Simulation summary

Formula	Case	Theory	Wiberg bond order from Ni to the ligand's alcohol O	Ni–N(amine) Wiberg bond index	Lowest Ni–H2O bond order (Wiberg)	WBI_max(Ni–OH₂)
aqueous [Ni(C2H6NO)(H2O)4]⁺	octahedral, triplet, ligand bound by 1 alcohol O and 1 amine N; ligand, in any protonation state: ethanolamine	ωB97M-V/SMD//B3LYP-D4 with no outer waters	0.28	0.23	0.13	0.14